Calculated properties

RPBE gives interstitial Al in Al6Re (space group Cmcm, #63) (remark: the same calculation in r2SCAN missed its lab check on diffusion in compounds) an activation energy for migration along [100] of 0.52 eV, a diffusion activation energy Q along the a axis, defect formation plus migration, stoichiometric composition at 300 °C of 1.90 eV, a migration barrier along b of 0.52 eV, a Qb (formation plus migration), stoichiometric composition at 300 °C of 1.90 eV, a migration energy along the c axis of 0.35 eV and a c-axis diffusion activation energy Q, E_f + Em, stoichiometric composition at 300 °C of 1.74 eV.
PBEsol gives diffusion of the Rh self-interstitial in bulk RhAl (remark: the same calculation in r2SCAN missed its lab check) a migration energy of 0.54 eV.
r²SCAN predicts that diffusion of the Sc self-interstitial along the coincidence interface of Al3Sc(111) with N-terminated TiN(111) (surface cell ratio 1:4, misorientation 0°, ε1 = -3.4% and ε2 = -3.4% in TiN) (remark: this method missed its lab check; an idealized interface; the defect's lowest form includes an antisite, and might come apart; a path might leave an antisite behind) has a migration energy along [10-1] of 2.64 eV, a migration energy along [-12-1] of 2.64 eV, a lowest-direction migration energy relative to bulk of 1.84 eV and a migration barrier in the easiest direction minus the bulk's, plus the segregation energy of -0.22 eV.
PBEsol on r²SCAN geometries gives vacancy-mediated Cu diffusion in TiTaN2 (space group I41/amd, #141) (ordered alloy, substitutional on the N site, paired with a N vacancy) (remark: not checked against measurements; activation energies built on it missed their lab check) a migration energy along [010] of 2.61 eV, an upper bound on the barrier to 3D long-range migration, Em of 2.82 eV and a peak energy of the highest impurity–vacancy exchange step, measured from the most strongly bound impurity–vacancy pair of 1.86 eV.